Simulation summary

Compound  Symmetry  System  Method  Remark  Result  expt.
(101)-oriented CuIr$_4$ surface  No. 87  t$_{film}$ = 12.8 Å  MACE-MPA-0 (machine-learned potential)  -  surface energy 2.66 J/m2  -
(100)-oriented TiZr$_3$N$_4$ surface  No. 139  t$_{film}$ = 11.2 Å  r²SCAN  -  work function 2.23 eV  -
HP2-SiS2  P21/c  Li substituting for Si (site 2 of 3), 1 in 12  BLYP+D3  doubtful: it includes the strain energy of another functional's geometry  substitution energy 1.53 eV  -
HgZn$_3$Cd$_2$S$_5$Te  No. 1  -  Stillinger-Weber (force field)  -  bulk modulus 71 GPa  -
Ga$_8$Te$_4$Se$_3$S  No. 1  -  rVV10  -  lattice constant a 4.001 Å; lattice constant b 6.902 Å; lattice constant c 16.93 Å  -
(110)-oriented Mo$_3$W$_6$Nb$_2$ surface  No. 12  t$_{film}$ = 13.2 Å  HSE  -  calculated band gap 0.00 eV  -
C40 TaSi2  P6422  (11-20) surface, 10.3 Å film  LDA  -  calculated band gap 0.00 eV  bulk TaSi2 (P6222): band gap = 0 eV (a metal, no gap)
CoLaN$_3$  No. 12  neutral N vacancy (V$_\text{N}$) (site 1 of 3), cell size N$_{atoms}$ = 30  r²SCAN  -  mean outward shift of the defect site's first shell of neighbours 0.091 Å; largest shift of a host atom 0.283 Å  -
MnAsSe  -  (001) film, about 8 Å thick (on the ordered crystal's own axes), with Bi for the outermost As  PBEsol+DMFT  -  largest lasting moment of a d shell in the paramagnet 3.256 μB; largest instantaneous moment of a d shell 3.463 μB  -
Zn$_2$CdMgTe$_4$  No. 38  Cu-on-Zn substitution (Cu$_\text{Zn}$), sublattice concentration 1/8  PET-OMat-S (machine-learned potential)  -  substitution energy 0.92 eV  -
Ti$_2$CuSb$_3$  No. 115  Sn-on-Sb substitution (Sn$_\text{Sb}$) (5-fold site), sublattice concentration 1/12  r²SCAN  -  substitution energy 0.68 eV  -
Ti$_3$Zr$_5$N$_8$  No. 123  P-on-N substitution (P$_\text{N}$) (site 2 of 5), 12.5% P doping  GGA-PBEsol  -  density of states within about 0.4 eV of the Fermi level 0.422 states/eV per atom  -
CaAl2Te4  I422  (100) surface, 8.0 Å film  HSE  -  surface energy 0.10 J/m2  -
FeTaTe3  P21/m  -  r²SCAN+D3(BJ)  -  density of states within about 0.2 eV of the Fermi level 0.508 states/eV per atom; spin polarisation near the Fermi level -24.88 %; largest spin moment on one atom 2.581 μB  -
(101)-oriented Ru$_4$WTa$_5$ surface  No. 123  t$_{film}$ = 9.4 Å  r²SCAN  -  mean distance to the nearest neighbour 2.642 Å; distance between the film's outermost nuclei 8.287 Å; shortest distance between two atoms 2.535 Å  -
MgTe (magnesium telluride)  No. 59  (010) surface plane, t$_{film}$ = 14.0 Å  SCAN+rVV10  doubtful: it includes the strain energy of another functional's geometry  surface energy 0.33 J/m2  -
BiIrSc$_2$O$_8$  No. 65  neutral O vacancy (V$_\text{O}$) (next to 1 Bi, 1 Ir and 1 Sc), cell size N$_{atoms}$ = 24  r²SCAN  not the ground state; doubtful  net spin moment of the cell 4 μB  -
(100)-oriented AlAg$_2$Co$_3$ surface  No. 12  t$_{film}$ = 12.2 Å  WC  doubtful: it includes the strain energy of another functional's geometry  surface energy 2.07 J/m2  -
HgCu$_2$SiSeTe$_3$  No. 8  Cd-on-Hg substitution (Cd$_\text{Hg}$), sublattice concentration 1/4  optPBE-vdW  -  calculated gap between filled and empty levels 0.020 eV  -
In$_3$RhCa$_3$Ge$_2$  No. 189  -  GGA-PBEsol  -  volume 22.2 Å³/atom  -
RuKTeO$_6$  No. 149  -  GGA-PBEsol  not the ground state  formation energy -1.19 eV/atom  -
(11$\bar{2}$0)-oriented SrHSBr surface  No. 186  t$_{film}$ = 9.3 Å  HSE  -  ionization energy 6.77 eV  -
Ni$_5$CoNb$_5$Ti  No. 44  -  GGA-PBEsol  -  formation energy -0.20 eV/atom  -
ZnCsAs  No. 12  -  HSE  -  lattice constant a 14.62 Å; lattice constant b 4.240 Å; lattice constant c 6.813 Å; density 4.464 g/cm³; mean distance to the nearest neighbour 2.879 Å; β of the conventional cell 105.8 °  -
GaInHf$_4$N$_2$  No. 187  P-on-N substitution (P$_\text{N}$), sublattice concentration 1/8  GGA-PBEsol  -  density of states within about 0.4 eV of the Fermi level 0.334 states/eV per atom  -
(10$\bar{1}$1)-oriented ilmenite-type calcium metastannate surface  -  t$_{film}$ = 9.1 Å  r²SCAN  -  calculated smallest direct gap 2.824 eV  -
CaHgSn  P63mc  (10-10) surface, 4.2 Å film  LDA  doubtful: it includes the strain energy of another functional's geometry  surface energy 0.97 J/m2  -
Zn$_3$CdSTe$_3$  No. 6  I-on-Te substitution (I$_\text{Te}$) (site 3 of 6), sublattice concentration 1/12  r²SCAN  -  lattice constant a 10.25 Å; lattice constant b 4.292 Å; lattice constant c 10.26 Å; mean distance from the doped site to its 4 nearest neighbours 2.931 Å; change in volume per atom 1.715 %  -
CsRbH2Br3Cl  C2  -  GGA-PBEsol  -  bulk modulus 12 GPa  -
Al$_2$Pd$_9$Ti  No. 123  neutral Pd vacancy (V$_\text{Pd}$) (site 2 of 4), 48-atom supercell, elemental reference states  GGA-PBEsol  -  formation energy 1.63 eV  -
(100)-oriented Ag$_6$La$_5$Sr surface  No. 65  t$_{film}$ = 8.0 Å  GGA-PBEsol  -  work function 2.95 eV  -
Pt$_3$Al$_3$NbTi  No. 25  -  GGA-PBEsol  -  formation energy -0.66 eV/atom  -